First-principles data

At the harmonic transition-state theory on r²SCAN+rVV10//rev-vdW-DF2 level, the reaction CH3CH* → CH2CH* + H* on N-terminated ε-TaN(10-11) (remark: the same calculation in rev-vdW-DF2 missed its lab check on barriers; the barrier may be too low, as DFT didn't follow the whole path) shows a log10 of the forward rate coefficient in s⁻¹ at 200 °C of 7.5, a log10 of the forward rate coefficient in s⁻¹ at 300 °C of 8.4, a log10 of the forward rate coefficient in s⁻¹ at 400 °C of 9.1 and a base-10 logarithm of the per-site reverse rate constant in s⁻¹ at 300 °C and unit coverages of 0.8.

According to RPBE//rev-vdW-DF2, the SiF₃I_ads → SiF₃_ads + I_ads step on the Ru/Si-terminated surface of CsCl-type RuSi(110) (remark: the reactant is unbound in this method, so this means little) has an activation energy from the adsorbed reactant of 0.47 eV.

At the r2SCAN level, Ru substituting for Ni at the Σ3 (112)[11̄0] symmetric tilt grain boundary in CsCl-type NiAl (with 1.24 solute atoms per square nanometre) (remark: not checked against measurements) shows a segregation energy at the most favourable site relative to the corresponding bulk NiAl site, negative if bound of -0.11 eV.

According to r²SCAN+rVV10, hexagonal wurtzite Al₀.₇₅Sc₀.₂₅N having Mg on 6.25% of its cation sites and compensating vacancies on 2.08% of its N sites (0 GPa, Al₃₃Sc₁₂Mg₃N₄₇ quasirandom supercell, single configuration) has a mean Bader charge on Al atoms of 2.49 e, a mean Bader charge on Sc atoms of 1.88 e, a mean Bader charge on Mg atoms of 1.68 e and a mean Bader charge on N atoms of -2.34 e.

According to harmonic transition-state theory on RPBE//rev-vdW-DF2, the reaction Si2* → 2 Si* on Si-terminated tetragonal WSi2(112) (remark: the saddle has no imaginary mode on a rigid slab; the surface itself rearranges) has a base-10 logarithm of the per-site reverse rate constant in s⁻¹ at 300 °C and unit coverages of 11.6.

At the PBEsol + Boltzmann transport level, B2 AgSc [No. 221] (remark: the same calculation in r2SCAN missed its lab check) shows a ρ_ph(295 K) of 21.1 μΩ-cm, a ρ_ph(373 K) of 26.9 μΩ-cm and a ρ_ph(673 K) of 47.7 μΩ-cm.

According to r2SCAN, InGaZnO₄ (R3m) with [Si_Zn] = 7.7×10²⁰ cm⁻³ (6.25% of all Zn sites) (host crystal with unmixed Ga and Zn layers at its undoped r2SCAN lattice constants, regularly spaced neutral dopants on sites with mirror symmetry only, without spin-orbit effects) (remark: the same calculation in HSE06 missed its lab check) has a free-carrier optical mass for light polarised along c (rigid-band host, equal electron concentration) of 0.606 m_0 and an optical effective mass normal to c of the undoped host at the same electron density in the rigid-band approximation of 0.458 m_0.

According to DLPNO-CCSD(T)/CBS//B3LYP-D4 plus ωB97M-V/SMD solvation, B–F cleavage of [B(OH)F₂-F]⁻(aq) by OH⁻(aq) (with 3 extra water molecules treated explicitly, 1 mol L⁻¹ etchant, via a dissociative pathway) (remark: this method missed its lab check; the change with temperature is unreliable; continuum solvation is poor at so high a charge) has a log10(k_Eyring/s⁻¹) per bond at 80 °C with 1 mol/L etchant of -2.2.

At the HSE06 level, a substitutional nitrogen impurity (N_O) in an amorphous oxide of In and Ga in the atomic ratio 2:1 (O site with Ga–O bonds of 1.85 and 2.23 Å and In–O bonds of 2.17 and 2.18 Å before substitution) (remark: a learned potential made the glass; not checked against measurements, and a related check on crystals missed; a single hole may be bound too weakly; one site in one model) shows an effective U parameter (correlation energy) of -0.30 eV.

According to r²SCAN+rVV10, the reaction SnCl3* + F* + HCl(g) → SnCl4* + HF(g) at a top Sn atom (originally bonded to 5 O and 1 F) on fluorinated rutile SnO2(110), with 9.3 F per nm² (1.29 nm² cell) (remark: not checked against measurements; a state may be metastable; sensitive to the slab's thickness; the last uptake includes an O atom's return to its site) has a ligand uptake energy (negative = exothermic) of 0.72 eV.

At the LAK level, PbZn₅La₂ [No. 63] (structure optimized with r2SCAN, axes chosen so that b > c > a) shows a G/A (ballistic) across (111) of 0.348 ×10¹⁵ S/m².

According to HSE06 on r²SCAN geometries, a Ga atom (bonded to 4 O; 3.02 Å from the defect) at interstitial H (charge +1; as a hydroxyl; nearest metals In at 2.6 Å, In at 2.6 Å, Zn at 2.8 Å, Ga at 3.0 Å and Ga at 3.0 Å) in low-density non-crystalline InGaZnO₄ (mass density 5.53 g/cm³) (remark: such values missed their lab check; a learned potential made the glass) has a NQCC C_Q for Ga-71 of 19.6 MHz.

According to HSE06, an O vacancy near the interface of SiO2 on 4H-SiC(1-100) (0.3 Å into the amorphous SiO2 from interface 2, at a site bonded to 2 Si) (remark: one site in one model) has a total spin magnetisation in charge state +1 of 1 μB, a shortest Si-Si distance across the vacancy in charge state +1 of 2.98 Å and a highest Hirshfeld atomic spin density, on Si, q = +1 of 0.30 μB.

According to optB88-vdW//rev-vdW-DF2, the bond-breaking step that turns adsorbed SiClCH₂CHCH₂ into adsorbed SiCH₂CHCH₂ plus chlorine adatom on Co/Si-terminated CoSi(100) (remark: the same calculation in rev-vdW-DF2 missed its lab check; close to its periodic image, so may depend on the cell's size) has an activation energy from the adsorbed reactant of 0.37 eV.

According to r2SCAN, an O atom (bonded to 2 In and 1 Ga; 2.81 Å from the defect) at an O vacancy holding two H (charge 0; as two H on metals; the missing O was bonded to 4 In; nearest metals In at 1.9 Å, In at 2.2 Å, In at 2.4 Å, In at 2.4 Å and Ga at 3.4 Å) in amorphous In-Ga-Zn oxide (In:Ga:Zn = 3:1:2) (remark: such values missed their lab check; a learned potential made the glass) has an oxygen-17 quadrupolar coupling C_Q of 4.92 MHz and a quadrupolar asymmetry of 0.56.

At the DD-PBE0 level, oxygen vacancy in amorphous mixed In–Ga oxide, metal ratio In:Ga = 1:2 (mean across sites) (remark: a learned potential made the glass; not checked against measurements) shows a minimum one-hop energy barrier for vacancy migration, charge +2 of 0.74 eV.